{"formula": "N3Nb4", "sg": "I4/mmm, tetragonal", "case": "migration of the H interstitial, no tunneling, in the fastest direction, within the (001) plane, under 1 bar of H2, as if the solution stayed dilute and no compound formed", "xc": "PBEsol + harmonic transition-state theory on rescaled r2SCAN geometries and vibrations", "remark": "not checked against measurements; a lower path may have been missed; beyond the dilute limit, so only a formal value", "log10 P (permeability in atoms/m/s, T = 100 °C)": -16.4, "log10 P (permeability in atoms/m/s, T = 400 °C)": -0.2, "log10 P (permeability in atoms/m/s, T = 800 °C)": 7.3}
{"formula": "ditantalum nitride", "sg": "P-31m, trigonal", "case": "migration of the C interstitial, at rest C takes a site of N and pushes that atom out, in the fastest direction, within the (001) plane, under 1 bar each of CH4 and H2, as if the solution stayed dilute and no compound formed", "xc": "r2SCAN + harmonic transition-state theory", "remark": "not checked against measurements; the lowest interstitial has a host atom off its site, which may take a high barrier to reach; in the undisturbed crystal it would dissolve less, bind to vacancies more strongly and perhaps move faster; reaching this path from the most stable site may cost more; beyond the dilute limit, so only a formal value", "log10 P (permeability in atoms/m/s, T = 400 °C)": -1.6, "log10 P (permeability in atoms/m/s, T = 800 °C)": 9.2}
{"formula": "titanium disilicide", "sg": "Cmcm, orthorhombic", "case": "migration of the Ar interstitial, on the way Ar takes a site of Si and pushes that atom out, in the fastest direction, along [001], under 1 bar of Ar, as if the solution stayed dilute and no compound formed", "xc": "r2SCAN+rVV10 + harmonic transition-state theory on rescaled r2SCAN geometries and vibrations", "remark": "not checked against measurements; the lowest interstitial has a host atom off its site, which may take a high barrier to reach; the small cell strains the interstitial, raising its energy; the small cell strains the saddle, raising its energy; the barrier within one plane is at rougher settings; one saddle of the network is mostly a move of host atoms, with an assumed prefactor; one hop wasn't confirmed by a DFT saddle, so a barrier may be higher; a lower path may have been missed; reaching this path from the most stable site may cost more", "log10 P (permeability in atoms/m/s, T = 100 °C)": -142.9, "log10 P (permeability in atoms/m/s, T = 400 °C)": -72.6, "log10 P (permeability in atoms/m/s, T = 800 °C)": -40.0}
{"formula": "tungsten mononitride", "sg": "Pm-3m, cubic", "case": "migration of the S interstitial, at rest S takes a site of N and pushes that atom out, under 1 bar of S2, as if the solution stayed dilute and no compound formed", "xc": "r2SCAN + harmonic transition-state theory", "remark": "not checked against measurements; the lowest interstitial has a host atom off its site, which may take a high barrier to reach; in the undisturbed crystal it would dissolve less, bind to vacancies more strongly and perhaps move faster; one saddle of the network is mostly a move of host atoms, with an assumed prefactor; a lower path may have been missed", "log10 P (permeability in atoms/m/s, T = 100 °C)": -78.1, "log10 P (permeability in atoms/m/s, T = 400 °C)": -35.6, "log10 P (permeability in atoms/m/s, T = 800 °C)": -15.8}